DFT results

According to DFT (r2SCAN), ScMgZr2O in P4/mmm has a small-sphere absorption in water over the 400–700 nm range of 17 μm²/μm³ and a small-sphere absorption in water over the 700–1350 nm range of 6.4 μm²/μm³.